[r²SCAN] Sn3Te4 (tin telluride) (R-3m): formation energy per atom = -0.23 eV/atom
[r2SCAN+rVV10] bismuthinite (Bi2S3) (Pnma): net magnetic moment μ = 0.00 μB/atom
[Boltzmann equation in r2SCAN+rVV10] AgPd3S4 (silver palladium sulfide) (P42/m) (remark: without scattering by electrons; metallic, and in good metals electrons carry most of the heat; the lattice part leaves out scattering by electrons, so may be too high): ratio of maximum to minimum directional lattice thermal conductivity at room temperature from the Boltzmann transport equation with the r2SCAN functional = 1.06, r2SCAN BTE phonon thermal conductivity κ_ph in the direction of poorest heat conduction at room temperature = 10.33 W m-1 K-1, direction-averaged lattice thermal conductivity κ_L at room temperature from dispersion-corrected r2SCAN = 10.74 W m-1 K-1
[r²SCAN] Sr-Pd-Al compound SrPd2Al5 (P4mm): G = 38 GPa, elastic modulus = 99 GPa
[r²SCAN] Ta-Rh-In compound TaRh6In5 (P-3m1) (remark: the magnetic order is undecided): net magnetic moment μ = 0.10 μB/atom
[r2SCAN+rVV10] SnGe4Te4Se (R3m): κ_L along a at room temperature (BTE, r2SCAN) = 2.95 W m-1 K-1, b-axis κ_l at room temperature obtained by solving the BTE with the r²SCAN functional = 2.95 W m-1 K-1, κ_ph ∥ c (300 K, BTE, r2SCAN) = 1.51 W m-1 K-1, phonon mean free path at 50% cumulative lattice thermal conductivity at room temperature (BTE, r2SCAN) = 10.5 nm, direction-averaged phonon thermal conductivity of the isotopically pure crystal at room temperature from the Boltzmann transport equation with r2SCAN = 2.52 W m-1 K-1, 4-phonon to total scattering rate ratio for heat-carrying modes (phonon BTE, r2SCAN, 300 K) = 13.8 %
[r2SCAN with the coupling to phonons] InZr2N MAX phase: linear specific heat coefficient at the r2SCAN level = 5.49 mJ/(mol K²)
[Meep, on r2SCAN with the gap of HSE06] La4CaSi3O13 (P63): extinction ratio of the wire grid at 193 nm = 0.5 dB, wire-grid polarizer transmittance at 193 nm = 94 %
[r2SCAN0, of the electrons alone, at long wavelengths] DyNbO4 (dysprosium niobium oxide) (C2/c): linear birefringence = 0.100, index of refraction (n) = 2.022
[r²SCAN] HgCu2SiTe3S (Cm): κ_L along the highest-κ direction at room temperature (r2SCAN, BTE) = 1.20 W m-1 K-1
[r2SCAN+DMFT at 600 K with a fixed double counting] Fe-Ga compound Fe7Ga (I4/mmm): relative change in resistivity for a tenfold reduction in the assumed scattering rate = 4 %, DMFT power factor in the paramagnetic state at 600 K = 0.1 μW/(cm K²), paramagnetic DMFT electronic thermal conductivity at 600 K = 12.0 W m-1 K-1
[r2SCAN+rVV10] Tl4MgCl6 (thallium magnesium chloride) (Im-3m): mean atomic volume = 32.5 Å³/atom